Relaxed structures from a DFT study of these cases:
- an O vacancy with added H near the interface of amorphous HfO2 on amorphous SiO2
- an O vacancy near the interface of amorphous HfO2 on amorphous SiO2

They can include metastable forms and reference structures, such as a clean host or a free molecule. Learned potentials proposed many of the starting structures, and made any amorphous part.

A periodic cell (HHf40O149Si35, charge +2, net moment 1 μB), relaxed in r2SCAN:
225
Lattice="11 0 0 0 11 0 0 0 24.3671" pbc="T T T"
O 7.213 3.804 0.135
Hf 8.044 7.45 0.121
Si 8.065 2.413 0.199
Hf 3.362 10.703 0.237
O 1.394 3.235 0.493
O 0.985 8.736 0.74
O 7.035 1.338 0.921
Hf 4.378 7.546 0.88
O 9.407 2.772 1.105
Hf 10.866 4.405 1.166
O 6.248 8.09 1.152
O 1.721 0.339 1.346
O 9.111 8.86 1.274
Hf 7.274 10.146 1.385
Hf 10.854 10.462 1.503
O 4.117 0.876 1.868
O 8.639 6.307 1.859
O 3.558 9.284 1.86
O 8.971 0.202 1.955
Hf 2.481 2.157 2.004
O 0.723 5.836 2.248
O 4.204 3.381 2.546
O 3.473 6.696 2.475
Hf 5.724 1.94 2.756
O 5.909 10.78 2.941
O 7.387 3.057 2.997
O 0.105 9.058 3.025
O 0.029 1.091 3.122
Hf 9.198 1.866 3.117
Hf 9.285 8.035 3.147
O 1.349 3.353 3.224
O 9.809 4.125 3.204
Hf 1.603 7.623 3.156
O 7.561 9.017 3.162
Hf 7.917 5.01 3.303
Hf 3.776 10.44 3.485
Hf 4.048 5.128 3.7
O 6.002 5.504 3.717
O 2.635 1.062 3.897
O 8.062 0.59 4.346
Hf 0.399 4.934 4.289
O 10.877 7.016 4.331
O 2.762 8.746 4.415
O 8.315 6.636 4.509
O 2.183 5.94 4.563
O 5.405 1.738 4.699
Hf 6.762 9.909 4.726
Hf 1.095 1.845 4.922
O 9.953 2.2 5.237
O 9.163 9.078 5.223
O 4.772 10.113 5.176
O 3.862 3.87 5.321
O 7.662 4.347 5.537
O 6.174 8.099 5.534
O 4.453 6.271 5.581
O 0.35 0.016 5.714
O 1.263 3.777 5.723
Hf 6.531 6.141 5.822
Hf 9.29 0.1 5.878
O 10.167 5.226 6.015
H 7.369 1.792 6.074
Hf 9.76 7.27 6.105
Hf 4.112 8.35 6.097
Hf 4.393 2.183 6.35
O 2.399 1.601 6.62
Hf 9.186 3.582 6.617
Hf 2.711 5.132 6.555
O 7.953 1.635 6.844
O 8.075 6.772 7.12
O 0.382 8.003 7.084
O 2.737 9.73 7.321
O 3.09 7.012 7.406
Hf 0.783 10.009 7.366
O 4.983 0.488 7.474
O 5.799 2.924 7.666
O 9.647 10.432 7.733
O 3.352 3.697 7.94
O 5.044 8.742 7.892
O 10.926 3.027 7.975
O 1.204 5.462 8.001
O 5.818 5.782 8.054
Hf 6.586 1.141 8.504
Hf 1.792 2.236 8.491
O 8.736 4.186 8.514
O 0.81 0.478 8.76
Hf 1.627 7.359 8.76
Hf 3.979 10.298 8.921
Hf 7.79 6.054 8.993
Hf 5.023 4.07 9.273
Hf 10.802 4.617 9.261
O 9.777 6.454 9.307
Hf 4.878 7.368 9.338
O 3.349 1.268 9.437
O 8.421 1.308 9.542
O 0.38 8.95 9.471
O 3.137 8.464 9.629
O 6.046 10.474 9.636
Hf 9.977 10.886 9.734
O 6.915 7.631 9.79
O 3.774 5.771 9.904
O 5.936 2.247 10.103
O 6.808 4.682 10.23
O 1.34 3.496 10.253
O 1.059 6.267 10.491
Hf 7.978 3.044 10.631
O 9.023 9.291 10.612
O 9.832 3.768 10.946
Hf 10.399 7.715 10.889
O 3.927 3.621 11.022
Hf 7.021 9.339 11.056
O 10.663 0.927 11.196
O 3.816 10.553 11.234
O 5.079 8.31 11.265
Hf 4.11 1.634 11.408
Hf 2.551 5.065 11.485
Hf 0.241 2.611 11.94
O 8.979 6.677 11.899
O 7.394 10.962 12.074
Si 4.15 9.29 12.193
O 2.303 1.846 12.33
O 7.793 2.508 12.464
O 0.349 7.98 12.557
O 5.401 1.522 12.86
Si 6.985 1.204 13.022
O 1.046 4.348 12.959
O 3.474 5.915 12.987
O 7.27 8.227 12.977
O 2.943 8.677 13.058
Si 8.413 7.079 13.342
O 5.256 9.753 13.326
O 0.301 1.906 13.805
Si 1.826 1.415 13.871
O 1.987 10.848 14.014
Si 0.073 7.659 14.116
Si 6.157 8.682 14.147
O 9.659 4.187 14.231
O 7.731 5.891 14.183
O 9.47 7.842 14.306
Si 0.25 4.596 14.418
Si 4.316 6.051 14.362
O 5.345 7.327 14.371
Si 2.336 9.351 14.423
O 7.442 0.894 14.534
O 5.074 4.63 14.578
O 0.448 6.179 14.594
O 2.803 2.18 14.875
O 0.992 8.661 14.969
Si 8.424 4.77 15.147
O 7.037 9.386 15.296
O 3.44 9.322 15.598
O 7.231 3.821 15.726
O 3.468 6.312 15.731
Si 7.647 10.865 15.745
O 0.719 3.905 15.791
Si 5.613 3.935 15.953
O 4.946 2.484 16.255
O 9.177 10.918 16.296
Si 3.399 2.026 16.377
O 9.183 5.425 16.413
O 3.1 0.537 16.896
O 0.289 1.458 16.851
O 6.748 0.317 16.994
Si 0.888 2.973 17.103
Si 3.36 9.968 17.087
O 5.089 4.862 17.194
Si 4.216 6.243 17.183
O 2.492 2.949 17.352
O 5.332 7.4 17.399
Si 10.005 0.669 17.487
O 4.734 9.869 17.854
Si 8.954 5.729 17.983
O 2.338 9.103 17.992
O 7.656 6.614 18.136
Si 6.169 10.431 18.195
O 9.147 1.822 18.271
O 3.113 6.519 18.335
O 0.147 3.519 18.439
Si 6.475 7.582 18.536
O 7.046 9.102 18.505
O 10.223 6.526 18.565
O 10.402 10.598 18.645
O 8.693 4.358 18.794
Si 9.694 3.132 19.069
Si 2.6 7.897 19.059
O 6.045 0.37 19.475
O 1.237 7.599 19.813
Si 10.698 7.209 19.94
O 5.949 7.17 20.017
Si 9.914 10.186 20.143
O 3.655 8.377 20.207
O 9.876 8.574 20.266
O 8.451 10.781 20.468
Si 7.067 0.576 20.682
O 9.749 2.901 20.688
O 7.275 2.158 20.829
Si 4.771 7.566 21.054
O 10.543 6.135 21.161
O 10.924 10.827 21.248
Si 8.441 2.9 21.649
O 4.054 6.254 21.683
O 6.332 0.029 22.003
O 7.923 4.38 22.037
O 5.439 8.521 22.21
O 1.104 1.794 22.584
Si 0.475 0.278 22.685
O 2.719 4.05 22.689
O 5.322 4.198 22.701
Si 10.706 6.499 22.729
Si 3.982 5.109 22.837
O 1.083 7.409 22.792
Si 6.15 9.77 22.951
O 1.762 10.214 23.026
O 8.615 2.084 23.066
Si 6.793 4.667 23.169
O 9.482 7.395 23.197
Si 2.131 2.732 23.418
O 6.808 6.202 23.583
Si 1.649 8.623 23.652
O 7.536 9.383 23.714
O 10.759 5.237 23.78
O 3.267 8.574 23.854
O 10.533 0.046 23.951
O 3.24 1.758 24.089
O 3.962 5.859 24.267
O 5.322 10.324 24.257

A periodic cell (HHf40O149Si35, charge +1), relaxed in r2SCAN:
225
Lattice="11 0 0 0 11 0 0 0 24.3671" pbc="T T T"
O 7.21 3.845 0.113
Hf 8.068 7.487 0.131
Si 8.071 2.459 0.193
Hf 3.388 10.757 0.221
O 1.42 3.219 0.509
O 0.965 8.756 0.704
O 7.045 1.379 0.914
Hf 4.381 7.61 0.911
O 9.41 2.84 1.083
Hf 10.913 4.434 1.202
O 6.261 8.113 1.152
O 1.711 0.341 1.252
O 9.14 8.906 1.276
Hf 7.3 10.193 1.405
Hf 10.851 10.472 1.441
O 9.014 0.255 1.934
O 4.075 0.924 1.881
O 8.622 6.366 1.858
O 3.571 9.344 1.897
Hf 2.352 2.109 2.089
O 0.722 5.917 2.264
O 4.172 3.413 2.524
O 3.453 6.751 2.485
Hf 5.703 1.999 2.72
O 0.151 1.33 2.95
O 7.4 3.081 2.99
O 0.131 9.126 3.025
O 5.927 10.829 2.956
Hf 9.223 1.92 3.11
O 7.585 9.074 3.148
O 9.82 4.207 3.168
Hf 1.606 7.675 3.19
Hf 9.297 8.096 3.177
O 1.422 3.492 3.271
Hf 7.901 5.058 3.279
Hf 3.846 10.5 3.521
Hf 4.01 5.148 3.656
O 5.968 5.522 3.674
O 2.577 1.024 3.916
O 8.145 0.611 4.308
Hf 0.37 5.007 4.334
O 10.878 7.09 4.36
O 2.814 8.802 4.444
O 8.307 6.656 4.498
O 5.262 1.736 4.626
O 2.169 6.014 4.593
Hf 6.843 9.931 4.786
Hf 1.073 1.926 4.941
O 9.973 2.331 5.148
O 9.093 9.082 5.239
O 3.841 3.921 5.289
O 4.827 10.161 5.274
O 7.612 4.382 5.509
O 6.159 8.109 5.507
O 0.278 0.122 5.645
O 4.448 6.279 5.591
O 1.267 3.845 5.754
Hf 6.525 6.16 5.816
Hf 9.143 0.281 6.024
O 10.143 5.276 6.023
Hf 9.731 7.325 6.129
Hf 4.107 8.326 6.103
Hf 4.385 2.307 6.31
O 2.42 1.64 6.59
Hf 9.094 3.578 6.59
Hf 2.707 5.172 6.568
H 4.973 10.849 6.589
O 8.264 1.749 7.082
O 8.049 6.785 7.13
O 0.401 8.036 7.078
Hf 0.789 10.061 7.206
O 2.753 9.719 7.332
O 4.909 0.459 7.385
O 3.125 7.022 7.456
O 5.841 2.844 7.639
O 9.752 10.322 7.746
O 3.396 3.711 7.91
O 5.041 8.751 7.898
O 10.986 3.026 7.969
O 1.212 5.5 8.002
O 5.829 5.753 8.046
Hf 6.779 1.063 8.311
Hf 1.811 2.218 8.481
O 8.767 4.195 8.512
O 0.884 0.44 8.687
Hf 1.604 7.401 8.757
Hf 7.804 6.03 8.994
Hf 3.955 10.26 8.987
Hf 10.814 4.599 9.234
Hf 5.075 4.014 9.268
O 9.788 6.452 9.302
Hf 4.881 7.341 9.321
O 3.407 1.255 9.405
O 8.425 1.165 9.63
O 0.386 8.932 9.561
O 6.045 10.471 9.579
O 3.137 8.454 9.659
Hf 10.067 10.778 9.718
O 6.905 7.595 9.797
O 3.817 5.746 9.925
O 5.972 2.209 10.07
O 1.381 3.499 10.239
O 6.836 4.64 10.216
O 1.078 6.261 10.488
Hf 7.98 2.954 10.602
O 9.031 9.249 10.637
O 9.851 3.701 10.909
Hf 10.402 7.666 10.914
O 3.958 3.601 11.008
Hf 7.024 9.353 10.987
O 10.8 0.885 11.125
O 3.819 10.549 11.246
O 5.09 8.324 11.258
Hf 4.191 1.629 11.372
Hf 2.572 5.05 11.46
Hf 0.28 2.582 11.893
O 8.979 6.627 11.921
O 7.348 10.909 12.114
Si 4.154 9.28 12.201
O 2.364 1.846 12.31
O 7.834 2.456 12.453
O 0.362 7.936 12.576
O 5.419 1.536 12.882
O 1.035 4.338 12.945
Si 6.995 1.184 13.034
O 3.478 5.888 12.992
O 7.265 8.213 12.963
O 2.938 8.654 13.051
Si 8.403 7.068 13.345
O 5.225 9.743 13.363
Si 1.866 1.406 13.834
O 0.335 1.883 13.766
O 2.014 10.838 14.003
Si 0.071 7.634 14.13
Si 6.16 8.67 14.133
O 9.651 4.179 14.248
O 7.721 5.891 14.207
O 9.467 7.827 14.309
Si 0.248 4.576 14.403
Si 4.321 6.037 14.362
O 5.348 7.313 14.371
Si 2.335 9.334 14.414
O 7.453 0.892 14.55
O 5.082 4.619 14.591
O 0.446 6.156 14.619
O 2.82 2.167 14.867
O 0.989 8.653 14.97
Si 8.425 4.773 15.163
O 7.04 9.372 15.289
O 3.431 9.297 15.599
O 3.477 6.301 15.738
Si 7.651 10.845 15.744
O 7.239 3.819 15.751
O 0.72 3.874 15.774
Si 5.619 3.926 15.966
O 4.956 2.473 16.265
O 9.183 10.892 16.291
Si 3.409 2.013 16.367
O 9.18 5.438 16.428
O 0.296 1.432 16.844
O 3.116 0.524 16.891
O 6.761 0.298 17.001
Si 0.893 2.949 17.086
Si 3.365 9.954 17.08
O 5.088 4.848 17.208
Si 4.226 6.236 17.188
O 2.495 2.931 17.343
O 5.353 7.382 17.402
Si 10.012 0.645 17.477
O 4.742 9.85 17.846
Si 8.96 5.717 18.002
O 2.34 9.105 17.997
O 7.661 6.594 18.192
Si 6.174 10.414 18.198
O 9.158 1.797 18.267
O 3.13 6.527 18.343
O 0.154 3.497 18.425
O 7.054 9.088 18.511
O 10.226 6.509 18.595
Si 6.478 7.571 18.555
O 10.403 10.568 18.63
O 8.7 4.332 18.786
Si 9.705 3.11 19.062
Si 2.608 7.903 19.066
O 6.048 0.349 19.482
O 1.246 7.591 19.813
O 5.936 7.18 20.035
Si 10.708 7.203 19.963
Si 9.926 10.185 20.139
O 3.655 8.402 20.212
O 9.893 8.574 20.283
O 8.459 10.774 20.465
Si 7.078 0.575 20.68
O 9.76 2.893 20.682
O 7.291 2.158 20.8
Si 4.768 7.598 21.075
O 10.56 6.141 21.191
O 10.949 10.86 21.208
Si 8.445 2.907 21.637
O 4.035 6.3 21.71
O 6.351 0.056 22.014
O 7.924 4.39 22.003
O 5.446 8.563 22.213
O 1.099 1.829 22.579
Si 0.492 0.303 22.654
O 2.727 4.091 22.73
O 5.33 4.254 22.689
Si 10.747 6.519 22.757
O 1.129 7.425 22.778
Si 3.987 5.153 22.867
Si 6.171 9.798 22.97
O 1.773 10.235 22.988
O 8.606 2.106 23.058
Si 6.81 4.71 23.144
O 9.532 7.425 23.228
Si 2.155 2.739 23.422
O 6.86 6.248 23.535
Si 1.665 8.657 23.636
O 7.562 9.412 23.719
O 10.809 5.261 23.807
O 10.521 0.05 23.892
O 3.281 8.625 23.869
O 3.288 1.73 23.97
O 4 5.913 24.291
O 5.356 10.349 24.281

A periodic cell (HHf40O149Si35, charge +2, net moment 1 μB), relaxed in r2SCAN:
225
Lattice="11 0 0 0 11 0 0 0 24.3671" pbc="T T T"
Si 8.091 2.319 0.141
O 7.124 3.661 0.153
Hf 3.25 10.673 0.309
O 0.811 8.547 0.432
O 1.192 3.223 0.568
O 7.136 1.177 0.883
Hf 4.364 7.549 0.93
O 9.395 2.76 1.036
Hf 10.703 4.658 1.056
O 8.819 5.764 1.163
O 6.287 7.998 1.192
Hf 10.813 10.129 1.203
O 1.517 0.21 1.382
O 9.088 8.62 1.367
Hf 7.366 10.003 1.444
O 3.959 0.796 1.934
O 9.196 0.118 1.984
O 3.401 9.212 1.955
Hf 2.279 2.131 2.108
O 0.599 5.957 2.319
O 4.334 3.249 2.383
Hf 5.761 1.828 2.503
O 3.489 6.649 2.53
Hf 7.867 4.901 2.709
O 5.88 10.655 2.828
O 7.476 2.925 2.935
O 0.244 8.978 2.978
O 0.335 1.865 3.128
Hf 9.325 1.88 3.078
O 9.803 4.162 3.138
O 2.021 3.867 3.181
Hf 1.734 7.581 3.311
O 7.662 9.056 3.261
O 5.989 5.304 3.487
Hf 9.433 8.143 3.497
Hf 3.873 4.876 3.552
Hf 3.733 10.453 3.57
O 2.579 1.029 4.015
O 8.269 6.434 3.994
O 8.233 0.52 4.288
Hf 0.395 4.934 4.295
O 5.647 1.588 4.457
O 10.956 7.009 4.59
O 2.847 8.761 4.557
O 2.217 5.972 4.655
Hf 6.762 10.061 4.689
Hf 1.073 1.806 5.129
O 9.909 2.244 5.316
O 4.78 10.222 5.283
O 4.14 3.873 5.409
Hf 6.637 6.219 5.354
O 6.218 8.203 5.422
O 9.214 8.843 5.416
O 0.127 0.008 5.631
O 4.575 6.322 5.578
O 1.38 3.755 5.696
O 7.226 4.161 5.795
O 10 5.109 5.91
Hf 5.685 2.796 6.025
Hf 9.131 0.291 6.085
Hf 4.232 8.348 6.145
H 4.995 0.24 6.494
Hf 9.995 7.183 6.467
Hf 2.827 5.206 6.583
Hf 9.062 3.54 6.723
O 1.953 1.279 6.888
O 8.015 6.656 6.92
O 7.896 1.734 6.987
O 0.446 8.417 7.132
O 5.163 0.936 7.177
O 3.284 7.045 7.541
O 2.692 9.742 7.532
Hf 0.833 10.484 7.454
O 1.042 5.834 7.635
O 5.06 8.957 7.915
O 9.735 10.695 7.919
O 5.912 3.172 8.018
O 10.977 3.19 7.954
O 3.272 3.957 8.126
O 5.748 5.9 8.311
Hf 1.923 2.386 8.552
O 8.788 4.351 8.569
Hf 1.665 7.68 8.617
Hf 6.643 1.353 8.691
Hf 7.728 6.162 8.919
O 9.805 6.744 8.941
O 0.84 0.707 9.145
Hf 10.854 4.806 9.133
Hf 3.958 10.38 9.065
Hf 4.903 7.499 9.365
O 3.501 1.401 9.455
Hf 5.011 4.263 9.515
O 0.421 9.149 9.622
O 6.053 10.626 9.585
O 8.423 1.49 9.697
O 6.953 7.827 9.698
O 3.165 8.621 9.743
Hf 10.051 0.046 9.957
O 3.856 5.968 10.141
O 1.35 3.662 10.219
O 1.062 6.371 10.205
O 6.872 4.837 10.344
O 5.941 2.4 10.359
O 9.078 9.4 10.733
Hf 8.03 3.229 10.797
Hf 10.437 7.756 10.776
O 9.902 3.982 10.923
Hf 7.061 9.452 11.034
O 3.826 3.784 11.229
O 5.128 8.473 11.297
O 3.947 10.721 11.295
O 10.441 1.131 11.521
Hf 4.164 1.797 11.529
Hf 2.521 5.345 11.587
O 8.864 6.705 11.556
Hf 0.328 2.821 11.844
O 7.282 0.062 12.114
Si 4.196 9.432 12.257
O 2.261 1.821 12.37
O 0.496 7.475 12.424
O 7.78 2.617 12.592
O 1.092 4.486 12.908
O 7.264 8.229 12.881
O 5.383 1.639 13.034
O 2.826 8.98 12.953
Si 6.972 1.301 13.117
O 3.461 6.166 13.105
Si 8.37 6.993 13.062
O 5.255 9.763 13.468
O 7.699 5.755 13.837
Si 1.736 1.479 13.913
O 0.416 2.434 13.931
Si 0.109 7.354 14.001
O 9.503 7.643 14.003
O 1.377 10.925 13.993
Si 6.266 8.7 14.155
O 9.64 4.134 14.305
Si 2.059 9.498 14.307
Si 0.276 4.335 14.475
Si 4.343 6.161 14.46
O 5.472 7.356 14.507
O 7.484 0.931 14.597
O 4.994 4.674 14.595
O 0.43 5.968 14.707
O 0.897 8.514 14.782
O 2.866 1.893 14.951
Si 8.362 4.829 15.022
O 7.27 9.385 15.212
O 3.163 9.616 15.458
O 7.209 3.861 15.636
Si 7.876 10.844 15.706
Si 5.608 3.921 15.912
O 3.539 6.418 15.855
O 0.692 3.898 15.991
O 9.457 10.94 16.082
O 5.043 2.426 16.18
O 8.888 5.744 16.25
Si 3.521 1.951 16.44
O 0.527 1.377 16.889
Si 3.515 9.978 16.983
O 7.191 0.178 17.121
O 3.328 0.556 17.207
Si 1.042 2.915 17.212
O 5.078 4.761 17.208
O 5.077 9.749 17.189
O 2.655 2.978 17.337
Si 4.253 6.161 17.298
Si 10.177 0.607 17.392
O 5.408 7.238 17.625
Si 8.988 5.744 17.859
O 2.679 9.054 17.991
Si 6.298 10.259 18.078
O 9.309 1.742 18.179
O 10.299 6.547 18.351
O 8.919 4.255 18.452
O 3.145 6.414 18.452
O 7.733 6.444 18.524
O 10.429 10.472 18.526
O 0.359 3.333 18.623
O 7.062 8.944 18.631
Si 6.529 7.425 18.764
Si 9.804 3.05 19.003
Si 2.692 7.857 19.08
O 5.935 0.15 19.371
O 1.221 7.722 19.653
Si 10.71 7.222 19.755
Si 9.893 10.142 20.025
O 5.965 7.064 20.239
O 9.832 8.532 20.161
O 3.675 8.306 20.306
O 8.428 10.756 20.339
Si 6.976 0.428 20.571
O 9.607 2.878 20.615
O 7.141 2.019 20.75
O 10.559 6.121 20.957
O 10.924 10.815 21.104
Si 4.741 7.474 21.199
Si 8.298 2.795 21.557
O 3.961 6.183 21.788
O 6.295 10.86 21.918
O 7.753 4.251 22.002
O 5.395 8.4 22.385
Si 10.759 6.531 22.512
O 1.125 7.466 22.461
Si 0.438 0.243 22.562
O 1.001 1.782 22.596
O 2.61 4.021 22.82
O 5.201 4.112 22.808
O 1.761 10.222 22.94
O 8.542 2.003 22.983
Si 3.883 5.052 22.952
O 9.497 7.392 23.011
Si 6.091 9.723 23.006
Si 6.697 4.564 23.19
Si 1.656 8.592 23.447
Si 1.958 2.717 23.529
O 10.926 5.326 23.597
O 6.776 6.105 23.579
O 7.508 9.366 23.759
O 10.43 10.898 23.755
O 3.218 8.559 23.888
O 3.05 1.721 24.212
Hf 8.095 7.374 24.334
O 5.22 10.3 24.264
O 3.928 5.849 24.361

A periodic cell (HHf40O149Si35, charge +3), relaxed in r2SCAN:
225
Lattice="11 0 0 0 11 0 0 0 24.3671" pbc="T T T"
O 7.213 3.761 0.148
Si 8.158 2.426 0.202
Hf 3.333 10.73 0.252
O 1.36 3.064 0.446
O 0.995 8.658 0.596
O 7.185 1.281 0.914
Hf 4.379 7.576 0.897
O 9.47 2.83 1.136
O 9.179 8.811 1.112
O 6.263 8.113 1.158
Hf 10.84 10.274 1.21
O 1.6 0.336 1.325
Hf 0.017 4.414 1.27
Hf 7.392 10.123 1.353
O 8.5 6.228 1.711
O 4.016 0.89 1.907
O 9.197 0.207 2.035
O 3.476 9.288 1.965
Hf 2.273 2.152 2.141
O 0.247 6.261 2.337
O 4.192 3.327 2.493
O 3.393 6.718 2.458
Hf 5.718 1.924 2.65
O 1.598 4.097 2.772
O 6.003 10.717 2.844
Hf 9.49 7.718 2.861
O 0.126 9.078 2.922
O 7.443 2.964 3.018
Hf 9.276 1.907 3.148
O 7.83 8.938 3.089
O 0.329 1.841 3.154
O 9.801 4.177 3.246
Hf 7.825 4.984 3.234
Hf 1.665 7.752 3.174
Hf 3.838 10.535 3.538
Hf 3.861 5.036 3.574
O 5.893 5.412 3.65
O 2.569 1.088 4.014
Hf 0.282 5.136 4.328
O 8.119 0.493 4.437
O 8.384 6.618 4.378
O 5.231 1.636 4.533
O 10.857 7.257 4.52
O 2.752 8.87 4.498
O 2.108 6.074 4.576
Hf 6.944 9.766 4.581
Hf 1.053 1.835 5.139
O 4.922 10.058 5.136
O 9.915 2.199 5.282
O 3.847 3.879 5.299
O 6.141 8.007 5.437
O 1.254 3.821 5.54
O 7.588 4.345 5.469
O 4.365 6.275 5.526
O 8.674 9.252 5.746
O 0.276 0.045 5.84
Hf 6.415 6.061 5.776
Hf 4.074 8.343 5.987
Hf 9.247 0.262 6.102
O 10.087 5.268 6.072
Hf 9.654 7.354 6.152
Hf 4.433 2.183 6.284
Hf 2.718 5.179 6.523
Hf 9.022 3.555 6.615
O 2.457 1.653 6.697
O 8.093 1.626 7.078
O 7.946 6.706 7.067
O 0.335 8.039 7.133
O 3.173 7.051 7.435
O 2.777 9.764 7.352
O 5.064 0.519 7.451
Hf 0.784 10.013 7.51
O 5.784 2.987 7.629
H 6.12 8.954 7.726
O 5.177 8.773 7.822
O 10.975 3.058 7.927
O 1.206 5.513 7.942
O 9.696 10.435 7.897
O 3.327 3.78 7.956
O 5.746 5.8 8.064
Hf 6.644 1.272 8.499
O 8.707 4.202 8.525
Hf 1.805 2.292 8.57
Hf 1.662 7.359 8.755
O 0.838 0.534 8.854
Hf 4.025 10.424 8.937
Hf 7.77 6.085 8.977
Hf 10.787 4.647 9.204
O 9.762 6.502 9.235
Hf 4.99 4.111 9.259
Hf 4.856 7.365 9.419
O 3.413 1.327 9.456
O 0.485 8.937 9.511
O 3.238 8.547 9.574
O 6.111 10.497 9.564
O 8.422 1.384 9.719
O 6.912 7.727 9.695
Hf 9.947 0.01 9.849
O 3.738 5.833 9.948
O 5.95 2.348 10.107
O 6.767 4.787 10.247
O 1.314 3.535 10.262
O 1.047 6.262 10.446
Hf 7.947 3.153 10.706
O 9.065 9.341 10.656
O 9.829 3.836 10.936
Hf 10.415 7.721 10.865
O 3.905 3.675 11.029
Hf 7.056 9.375 11.057
O 3.905 10.608 11.23
O 10.761 0.951 11.304
O 5.112 8.334 11.291
Hf 4.11 1.704 11.463
Hf 2.525 5.099 11.539
O 8.929 6.707 11.81
Hf 0.212 2.689 11.988
O 7.354 0.009 12.065
Si 4.185 9.338 12.209
O 2.302 1.905 12.351
O 7.807 2.551 12.52
O 0.384 7.843 12.536
O 5.407 1.591 12.894
O 1.072 4.395 12.998
O 3.481 5.955 13.008
O 7.276 8.251 12.96
O 2.935 8.74 13.014
Si 6.985 1.241 13.05
Si 8.404 7.071 13.283
O 5.269 9.78 13.362
O 0.31 1.98 13.848
Si 1.824 1.454 13.891
O 1.965 10.884 13.998
O 7.731 5.863 14.099
Si 0.085 7.622 14.111
O 9.692 4.208 14.23
O 9.478 7.803 14.246
Si 6.179 8.694 14.157
Si 4.338 6.064 14.382
O 5.371 7.337 14.374
Si 2.317 9.384 14.395
O 7.441 0.892 14.544
Si 0.277 4.604 14.481
O 5.082 4.632 14.571
O 0.481 6.182 14.684
O 2.828 2.186 14.89
O 0.965 8.693 14.912
Si 8.426 4.784 15.116
O 7.079 9.381 15.295
O 3.417 9.321 15.566
O 7.249 3.815 15.687
Si 7.694 10.858 15.743
O 0.73 3.889 15.84
O 3.503 6.318 15.755
Si 5.634 3.919 15.938
O 4.989 2.458 16.232
O 9.243 10.926 16.218
Si 3.442 2.01 16.384
O 9.142 5.483 16.38
O 3.144 0.52 16.897
O 0.356 1.413 16.87
O 6.845 0.294 17.028
Si 0.938 2.934 17.135
Si 3.395 9.947 17.068
O 5.111 4.826 17.19
Si 4.255 6.217 17.206
O 2.544 2.932 17.366
O 5.392 7.35 17.424
Si 10.055 0.612 17.459
O 4.803 9.83 17.766
Si 8.974 5.682 17.976
O 2.393 9.085 17.994
Si 6.217 10.39 18.191
O 9.217 1.742 18.294
O 7.699 6.568 18.252
O 3.156 6.497 18.357
O 0.201 3.467 18.472
O 7.082 9.061 18.529
O 10.271 6.425 18.564
Si 6.509 7.543 18.584
O 10.367 10.456 18.556
O 8.717 4.269 18.708
Si 9.736 3.079 19.062
Si 2.624 7.876 19.064
O 6.065 0.315 19.479
O 1.247 7.578 19.787
Si 10.726 7.127 19.938
O 5.952 7.15 20.058
Si 9.918 10.086 20.076
O 3.655 8.354 20.237
O 9.87 8.478 20.259
O 8.48 10.711 20.479
Si 7.1 0.524 20.677
O 9.776 2.908 20.687
O 7.329 2.102 20.826
Si 4.769 7.54 21.085
O 0.011 10.759 21.082
O 10.608 6.046 21.164
Si 8.472 2.878 21.642
O 4.061 6.23 21.729
O 6.335 0.03 22.005
O 7.892 4.337 22.033
O 5.433 8.512 22.236
Si 0.515 0.233 22.522
O 1.109 1.755 22.477
O 2.702 4.032 22.743
Si 10.808 6.42 22.729
O 1.153 7.386 22.678
O 5.283 4.134 22.755
Si 3.966 5.084 22.884
O 1.798 10.19 22.946
Si 6.11 9.787 22.959
O 8.7 2.103 23.075
Si 6.765 4.604 23.167
O 9.525 7.247 23.196
Si 2.13 2.65 23.377
O 6.75 6.156 23.529
Si 1.716 8.597 23.53
O 7.523 9.384 23.686
O 10.498 10.95 23.729
O 3.262 1.627 23.919
O 10.978 5.24 23.856
O 3.309 8.591 23.863
O 3.972 5.873 24.305
Hf 7.991 7.421 24.346
O 5.301 10.332 24.278
